Computed values

HSE06 run on monoclinic hafnium oxide (#14), nitrogen–aluminum defect pair (N_O–Al_Hf) (remark: Al_Hf–N_O(+4) has rearranged away from the named sites) finished: binding energy of the complex for Al_Hf^× + N_O^•••• ⇌ (Al_Hf–N_O)^•••• (> 0 is attractive) = 3.24 eV